1. cubic KTaO3 (Pm-3m, No. 221), uniaxially strained by -4.5% along [111]: HSE06@PBE calculated VBM–CBM gap 3.69 eV; vs experiment: unstrained KTaO3 (perovskite, Pm-3m): band gap 3.5 eV (approximate)
2. trigonal Cd3SeTe2 (P3m1, No. 156), P = 1.5 GPa: HSE06@PBE calculated VBM–CBM gap 1.12 eV
3. rhombohedral Li4TaBiNb2O12 (R3, No. 146), ε = +3% along [0001], all other strain components zero: PBE0@PBE calculated VBM–CBM gap 4.03 eV
4. tetragonal SrHfO3 (P4/mbm, No. 127): HSE06@PBE calculated VBM–CBM gap 5.52 eV; vs experiment: SrHfO3 (cubic perovskite, Pm-3m): band gap 6.1 eV
5. orthorhombic TlGaSeTe (Fmmm, No. 69), ε = +1.6% along [100], all other strain components zero: HSE06@PBE (remark: doubtful: the k-points may have missed a band edge, or a crossing of bands) calculated VBM–CBM gap 0.70 eV
6. tetragonal ordered Cd0.5Zn0.5S (P-4m2, No. 115): PBEsol calculated VBM–CBM gap 1.38 eV
7. cubic Sr2FeNiO6 (Fm-3m, No. 225): PBEsol calculated VBM–CBM gap 0.00 eV
8. rhombohedral ZrTi4Nb3N8 (R3m, No. 160), ε = +3% along [0001], all other strain components zero: r²SCAN calculated VBM–CBM gap 0.00 eV